Calculated properties

[r2SCAN on HSE06 geometries] monoclinic hafnium oxide, hafnium-site tantalum neighboring hafnium-site calcium, charge 0, spin 1/2, about C1 symmetry, nucleus: O with 1 O at 2.12 Å and 4 Hf at 2.21 to 2.36 Å, 2.12 Å from the atom with the most spin (remark: this charge is never the stable one): ¹⁷O CQ = -5.65 MHz, net unpaired spin inside the atomic Voronoi polyhedron = 0.365 electrons
[r2SCAN on HSE06 geometries] alpha-Al2O3 (R-3c), La on Al's site next to Si on Al's site, charge 0, spin 1/2, about C1 symmetry, nucleus: O with 3 Al at 1.81 to 2.01 Å, 2.35 Å from the atom with the most spin (remark: this charge is never the stable one): ¹⁷O CQ = 1.95 MHz, net unpaired spin inside the atomic Voronoi polyhedron = 0.091 electrons
[r2SCAN on HSE06 geometries] baddeleyite (zirconia), zirconium-site yttrium neighboring zirconium-site hafnium, charge +1, spin 1, about C1 symmetry, nucleus: O with 2 Zr at 2.01 to 2.14 Å and 1 Y at 2.17 Å, 2.83 Å from the atom with the most spin: ¹⁷O CQ = -0.91 MHz, net unpaired spin inside the atomic Voronoi polyhedron = 0.056 electrons